Computed values

Task: estimate the DFT-r2SCAN result for a neutral vacant Cl site (Va_Cl) (8-fold site) in Y2NCl3 (Pbcn) (calculated in a cell of 24 atoms) (remark: doubtful).
Answer: theoretical maximum gap around the Fermi energy 2.613 eV

Q: What does PET-OMat-S (machine-learned potential) give for the (110) surface of MgTiCuIn (P4mm) (6.4 Å film)?
A: The specific surface energy is 1.02 J/m2.

Task: estimate the v2-sregTM result for a sheet of InAlSe3 (remark: doubtful).
Answer: electron affinity 5.01 eV

Q: What does DFT (LDA) give for the (11-20) face of Cd2HgSSe2 (P3m1) (8.5 Å thick layer)?
A: The theoretical band gap Eg is 1.10 eV.